Simulation summary

* Sr2AsF (space group Cmcm): DFT-r2SCAN theoretical least direct gap 1.13 eV
* Zn2(PO4)(OH) (space group P-1): DFT-HSE06 theoretical least direct gap 5.51 eV